Simulation summary

According to TPSSh, Sc₂MnTeO₈ (space group Cmmm, orthorhombic) (opposite spins on successive (010) layers) has an absorption edge at α = 10 μm⁻¹ of 3.222 eV, a R(589 nm) of 16.18 %, a n(589 nm) of 2.346, an Im(ñ) at 589 nm of 0.000, a n(193 nm) of 1.970 and an Im(ñ) at 193 nm of 0.851.
According to HSE06, indium gallium nitride (In₃GaN₄) (space group R-3m, rhombohedral) (P = 5 GPa) has a volume per atom of 11.4 Å3/atom.